We ran r²SCAN+rVV10 on a C atom (in C12H29N3Ta; bonded to N and 3 C) of the adsorbed product of the step O-H* + Ta(NtBu)(NEt2)3 → O-Ta(NtBu)(NEt2)2* + HNEt2 on hydroxylated α-Al2O3(0001) surface with 15.3 bridging OH groups per nm² (adsorbed at an areal density of 0.73/nm²) (remark: the product may have lower forms) and found that its bond length d(C-N) is 1.45 Å, its carbon–carbon bond length is 1.54 Å and its z − z(top heavy atom of the adsorbate-free surface) is 3.5 Å.